## RuNi2Ge3 (P4/mmm)
SevenNet-0 (machine-learned potential) results
ω_max(Γ) of the simulation cell: 214.3 cm^-1

## Ba2SeSI2 (C2)
PET-OMat-S (machine-learned potential) results
ω_max(Γ) of the simulation cell: 372.7 cm^-1
BaSI–BaSeI mixing energy (C2/m endmembers as reference): 9.553 meV per atom

## CsGeF3 (P2_1/m)
r²SCAN results
ω_max(Γ) of the simulation cell: 563.9 cm^-1

## MgSiSb2 (I-42d)
GGA-PBEsol results
ω_max(Γ) of the simulation cell: 335.6 cm^-1